At the r2SCAN meta-GGA level, Heusler Ru2NbGa in Fm-3m shows an electronic DOS at the Fermi energy normalised by its emptier-side mean of 0.090 and an average density of states on the emptier side of 0.47 per eV per atom.